Simulation summary

At the r²SCAN+rVV10 level, the band of the Si-O stretch of OH bonded to Si (mixed with the bend of OH bonded to Si; motion of the slab's own bonds; 10 modes per cell) at the reacting site before the step O-H* + MoOCl4 → O-MoOCl3* + HCl on (101) surface of α-cristobalite SiO₂ with 4.9 Q³ silanols/nm² (supercell cross-section 1.6 nm²) (remark: such values missed their lab check in r2SCAN+rVV10) shows an intensity-weighted band centre (harmonic) of 922 cm^-1 and a harmonic frequency ω of the deuterated analog (D for H) of 882 cm^-1.